DFT results

According to PBE, a neutral vacant Na site ($\mathrm{Va_{Na}}$) in NaCuAs (space group P6$_{3}$/mmc, hexagonal) (24-atom supercell) (remark: doubtful) has a DOS within ~0.4 eV of E$_{F}$ of 0.596 states/eV per atom.

At the PBE level, copper cobalt sulfide (space group I4$_{1}$/amd, tetragonal) shows a DOS within ~0.4 eV of E$_{F}$ of 0.487 states/eV per atom.

At the PBEsol level, Zr on the Th site ($\mathrm{Zr_{Th}}$) in thorium hexaboride (space group Pm$\bar{3}$m, cubic) (1/4 substitution) shows a DOS within ~0.4 eV of E$_{F}$ of 0.244 states/eV per atom.

At the revPBE level, Pt$_{6}$NiPdSi$_{8}$ (space group Pm, monoclinic) shows a DOS within ~0.4 eV of E$_{F}$ of 0.270 states/eV per atom.

According to PBE, P on the O site ($\mathrm{P_{O}}$) in In$_{2}$CO (space group R3m, rhombohedral) (1/7 substitution) has a DOS within ~0.4 eV of E$_{F}$ of 0.174 states/eV per atom.

According to LDA, platinum ditelluride (space group P$\bar{3}$m1, trigonal) has a DOS within ~0.4 eV of E$_{F}$ of 0.387 states/eV per atom.

At the PBEsol level, Al on the Ge site ($\mathrm{Al_{Ge}}$) (next to 1 Au, 3 Pt and 6 Zn) in PtAuZn$_{2}$Ge$_{2}$ (space group R3m, rhombohedral) (1/8 substitution) shows a DOS within ~0.4 eV of E$_{F}$ of 0.377 states/eV per atom.

According to PBEsol, GaAl7As8 (space group C2/m) has a DOS within ~0.4 eV of E$_{F}$ of 0.255 states/eV per atom.

At the SCAN level, TaNb$_{2}$N$_{3}$ (space group Pmn2$_{1}$, orthorhombic) shows a DOS within ~0.4 eV of E$_{F}$ of 0.085 states/eV per atom.

At the r2SCAN level, a neutral vacant Sn site ($\mathrm{Va_{Sn}}$) in Hf$_{2}$CSn MAX phase (space group P6$_{3}$/mmc, hexagonal) (32-atom supercell) shows a DOS within ~0.4 eV of E$_{F}$ of 0.398 states/eV per atom.

At the PBEsol level, Hf on the Mo site ($\mathrm{Hf_{Mo}}$) (site 4 of 4) in TiTa$_{3}$Mo$_{4}$ (space group Cmm2, orthorhombic) (25% Hf doping) shows a DOS within ~0.4 eV of E$_{F}$ of 1.055 states/eV per atom.

According to PBEsol, a neutral vacant Hf site ($\mathrm{Va_{Hf}}$) in epsilon-hafnium(II) hydride (space group I4/mmm, tetragonal) (48-atom supercell) has a DOS within ~0.4 eV of E$_{F}$ of 0.201 states/eV per atom.